First-principles data

We ran SCAN on rhombohedral WNi₃TiHf (space group R3m) (remark: doubtful: it includes the strain energy of another functional's geometry) and found that its excess enthalpy over a mechanical mixture of F-43m HfTiNi₄ and F-43m HfTiW₄ is 121.3 meV/atom.